Calculated properties

Calculations on Ca2TiSnO6 (space group Fm-3m) with PBE (remark: doubtful: it includes the strain energy of another functional's geometry) yield an enthalpy of formation of -2.6 eV atom⁻¹.
Calculations on TeSe (space group F$\bar{4}$3m) with PBEsol yield an enthalpy of formation of 0.5 eV atom⁻¹.
Calculations on HgBe3S3Se (space group P3m1) with PET-OMat-S+D3(BJ) (machine-learned potential) yield an enthalpy of formation of -0.7 eV atom⁻¹.
With PBEsol, we obtain for Ti$_2$Rh$_5$Ni$_2$Al$_5$ (space group P4mm) an enthalpy of formation of -0.9 eV atom⁻¹.
With LDA, we obtain for TaSnSe$_4$ (space group P$\bar{3}$m1) (remark: doubtful: it includes the strain energy of another functional's geometry) an enthalpy of formation of -0.5 eV atom⁻¹.
With PBE, we obtain for ordered Ti$_{0.5}$Zr$_{0.5}$N (space group P$\bar{6}$m2) an enthalpy of formation of -1.6 eV atom⁻¹.
Calculations on Ca$_2$BiNbO$_6$ (space group Pmm2) with revTPSS (remark: doubtful: it includes the strain energy of another functional's geometry) yield an enthalpy of formation of -2.3 eV atom⁻¹.
With PBE, we obtain for ordered Hg$_{0.5}$Cd$_{0.5}$Te (space group P6$_3$mc) an enthalpy of formation of -0.3 eV atom⁻¹.
With AM05, we obtain for Li$_2$Pt$_7$Pd$_7$ (space group Cm) (remark: doubtful: it includes the strain energy of another functional's geometry) an enthalpy of formation of -0.2 eV atom⁻¹.
Calculations on ordered Al$_{0.5}$Ga$_{1.5}$O$_3$ (space group R3) with MACE-MPA-0 (machine-learned potential) yield an enthalpy of formation of -2.3 eV atom⁻¹.
Calculations on LaPb$_2$TaO$_6$ (space group R3) with PBE yield an enthalpy of formation of -2.3 eV atom⁻¹.
Calculations on B2 VRu (space group Pm-3m) with LDA yield an enthalpy of formation of -0.2 eV atom⁻¹.
With TPSS, we obtain for TiIrO$_4$ (space group Cmmm) (remark: doubtful: it includes the strain energy of another functional's geometry) an enthalpy of formation of -1.9 eV atom⁻¹.
With MS2, we obtain for NbWS$_2$Se$_2$ (space group P3m1) (remark: doubtful: it includes the strain energy of another functional's geometry) an enthalpy of formation of -0.8 eV atom⁻¹.
Calculations on B1 HfN with RPBE+SOC yield an enthalpy of formation of -1.5 eV atom⁻¹. Measurements on HfN (Fm-3m) find a formation enthalpy of -88.2 kcal/mol (B1, 298 K).
Calculations on CdMn$_5$S$_6$ (space group C2/m) with MACE-MPA-0 (machine-learned potential) (remark: not the ground state) yield an enthalpy of formation of -0.5 eV atom⁻¹.
Calculations on ZrTaNb4N6 (space group P3m1) with PBE yield an enthalpy of formation of -1.2 eV atom⁻¹.
Calculations on LiLaTi$_2$O$_6$ (space group Pmm2) with LDA yield an enthalpy of formation of -3.5 eV atom⁻¹.
With r2SCAN, we obtain for CuScCl$_4$ (space group P2/m) (remark: doubtful: it includes the strain energy of another functional's geometry) an enthalpy of formation of -1.8 eV atom⁻¹.
Calculations on Sc2GaN3 (space group I4/mmm) with WC yield an enthalpy of formation of -1.7 eV atom⁻¹.
Calculations on La$_2$GeSiO$_7$ (space group Cm) with PBEsol yield an enthalpy of formation of -2.9 eV atom⁻¹.
Calculations on PtTl$_4$ (space group Im$\bar{3}$m) with r2SCAN yield an enthalpy of formation of 0.1 eV atom⁻¹.
Calculations on Cd3Zn2S4Se (space group R3m) with r2SCAN (remark: doubtful: it includes the strain energy of another functional's geometry) yield an enthalpy of formation of -0.8 eV atom⁻¹.
Calculations on RuRhNiAl (space group F$\bar{4}$3m) with PET-OMat-S (machine-learned potential) yield an enthalpy of formation of -0.3 eV atom⁻¹.
Calculations on Zn2SSe (space group R3m) with PBE+D3 yield an enthalpy of formation of -0.8 eV atom⁻¹.
With PBE+U, we obtain for LaNd3Cr4O12 (space group Pm) an enthalpy of formation of -3.2 eV atom⁻¹.
With LDA, we obtain for HfCrN$_2$ (space group P$\bar{6}$m2) (remark: doubtful: it includes the strain energy of another functional's geometry) an enthalpy of formation of -1.4 eV atom⁻¹.
Calculations on TiFeO$_3$ (space group R3m) with vdW-DF-C09 (remark: doubtful: it includes the strain energy of another functional's geometry) yield an enthalpy of formation of -1.9 eV atom⁻¹. Experiment gives TiFeO3 (ilmenite, R-3) a formation enthalpy of -288.5 kcal/mol, or -2.502 eV/atom.
With PBE, we obtain for ordered Cd$_{0.625}$Hg$_{0.375}$S$_{0.875}$Se$_{0.125}$ (space group R3m) an enthalpy of formation of -0.5 eV atom⁻¹.
With BLYP, we obtain for ScTaPd$_2$Ge$_2$ (space group R3m) an enthalpy of formation of -0.5 eV atom⁻¹.
With PBE, we obtain for W$_2$IrNi (space group Pmmm) an enthalpy of formation of -0.1 eV atom⁻¹.
With revPBE, we obtain for PbCaO$_2$ (space group Pmma) an enthalpy of formation of -1.9 eV atom⁻¹.